formula & system & theory & result \\
\hline
aqueous [Ag(C2H7NO)(H2O)]⁺ & distorted T-shaped, singlet, ligand bound by 1 alcohol OH and 1 amine N, protonated at coordinated alcohol O; ligand, in any protonation state: ethanolamine & B3LYP-D4/C-PCM with no outer waters & bond length r(O-H) at the H bearing the most positive charge 0.972 Å; ZPE 326.1 kJ mol⁻¹; coordination number of the Ag center 3 \\
[Hf(C2O4)(OH)3(H2O)]⁻ dissolved in water & distorted octahedral, singlet, ligand bound by 2 carboxyl O; ligand, in any protonation state: oxalate & B3LYP-D4/C-PCM with no outer waters & bond length r(O-H) at the H bearing the most positive charge 0.971 Å; ZPE 224.9 kJ mol⁻¹; coordination number of the Hf center 6 \\